* InGaSSe, free-standing 2D crystal: HSE06@PBE theoretical direct band gap 2.903 eV